Calculated properties

compound  case  method  remark  ΔE_mix vs. isostructural 2D BiOBr and 2D SbOBr [meV per atom]
BiBr2O2Sb  two-dimensional crystal  DFT-PBEsol  doubtful: the cell and its end members may not have kept one structure  -12.00